DFT results

Within r2SCAN+rVV10, bis(cyclopentadienyl)ruthenium adsorbed on a full inhibitor layer of acetic acid (bound by AcOH → C2H3O2* + ½ H2; 5.6 per nm²) on pristine (100) surface of TiN (supercell area of 1.78 nm²) (remark: not checked against measurements) is found to have an adsorption energy for molecular (undissociated) adsorption, negative if favorable of -0.55 eV.
vacant O site near the boundary between non-crystalline HfO2 and non-crystalline InGaZn4O7 (a-InGaZn4O7 side, 6.7 Å from interface 1, local coordination 2 Ga + 1 Zn) was studied in HISS (remark: one site in one model; one charge is only metastable; the glass itself may hold the carrier; not converged with the cell's size; a lower structure may be missing; the same calculation in HSE06 missed its lab check), where its thermodynamic charge-state transition energy (+2/0) measured from the valence band top of amorphous InGaZn4O7 equals 3.54 eV.
Within r²SCAN, an O atom (bonded to 1 Ga and 3 Zn; 2.92 Å from the defect) at an O vacancy holding one H (charge +1; as H on metal; the missing O was bonded to 3 In and 1 Zn; nearest metals Zn at 1.8 Å, In at 2.2 Å, In at 2.3 Å, In at 2.5 Å and Zn at 3.0 Å) in amorphous-phase InGaZnO4 (remark: such values missed their lab check; a learned potential made the glass; the sign means little, as η is near 1) is found to have a ¹⁷O quadrupolar coupling constant C_Q of -1.70 MHz and an asymmetry parameter η of the electric field gradient tensor of 0.93.
Within rev-vdW-DF2, the reaction CH2NH2* → CH2NH* + H* on Ir(111) is found to have a breaking N-H bond distance at the TS of 1.61 Å, a ν_imag of the transition state (magnitude, slab frozen) of 926 cm-1, a net atomic Bader charges summed over the adsorbate in the transition state of -0.16 e and a ΔZPE‡ (forward) of -0.24 eV.
CCN(ads) → C2(ads) + N(ads) on CoAl(110) with mixed Al/Co termination was studied in harmonic transition-state theory on rev-vdW-DF2 (remark: this method missed its lab check on barriers), where its log10 of the forward rate constant in s⁻¹ at 200 °C equals -2.8, its log10 of the forward rate constant in s⁻¹ at 300 °C equals -0.3 and its log10 of the forward rate constant in s⁻¹ at 400 °C equals 1.5.
The reaction BH3(g) → BH2* + H* (dissociative adsorption; BH2 goes to the Ge atom and H to the Si atom) at the two atoms of one dimer (bare Ge and bare Si) on clean (001) surface of germanium with 2×1 periodicity (surface supercell of 2.56 nm²) was studied in r2SCAN+rVV10 (remark: other bonds change too), where its B-Ge bond length of the newly formed bond in the product equals 1.99 Å and its H-Si bond length of the newly formed bond in the product equals 1.50 Å.
Within r2SCAN on r2SCAN+rVV10 geometries, a surface O atom (bonded to 2 Ga, and to Ga of the adsorbate; 1.7 Å below the adsorbate-free surface's top heavy atom) beside the adsorbed product of the step O-H* + GaMe3 → O-GaMe2* + CH4 on hydroxylated β-Ga2O3(010), with 5.8 terminal OH and 5.8 bridging OH per nm² (coverage 0.73 per nm²) (remark: the product may have lower forms) is found to have a ground-state q_Bader(O) of -1.28 e and a Bader charge of O with the core hole (hole charge included) of -0.78 e.
Within r²SCAN, a Ni atom occupying a Pb lattice site in tetragonal PbTiO3 (#99) is found to have a Bader charge of the Ni atom in charge state 0 of 1.02 e and a Bader charge of the Ni atom in charge state -1 of 0.78 e.
the (001) surface of non-polar orthorhombic (Pbcn) ZrO2 (with water at a chemical potential of -1.5 eV from a free molecule's energy at 0 K, lowest termination found) was studied in r2SCAN+rVV10 (remark: not checked against measurements; the Pbcn crystal isn't quite a minimum), where its water coverage equals 7.1 H2O per nm².
the F-decorated interface (7.8 F/nm²) between two B20 CoSi(001) crystals (lower layer first, close-packed rows parallel) was studied in LDA + Landauer transport (remark: the same calculation in r2SCAN missed its lab check on sharp joins of pure metals; an idealized interface; sensitive to the cell, as the crystal has few channels; its magnetic state is unsure), where its AR equals 50.6 fΩ m², its mean reflection coefficient for electrons equals 79.8 % and its area-normalised Landauer conductance, G/A equals 0.01577 ×10¹⁵ S/m².
the reaction Co(CO)3(NO)(g) + 2 SiH3CH3(g) → CoSi2(s) + HCN(g) + 4 CO(g) + 11/2 H2(g) was studied in ωB97M-V with measured sublimation enthalpies and rev-vdW-DF2's formation energy of the solid (remark: this method missed its lab check), where its reaction enthalpy at 298 K equals -0.56 eV.
the gas-phase reaction [ZrCl4]2 → 2 ZrCl4 was studied in CCSD(T)//PBE0-D3(BJ) (remark: not checked against measurements), where its enthalpy of dissociation at 298 K equals 43.0 kJ/mol.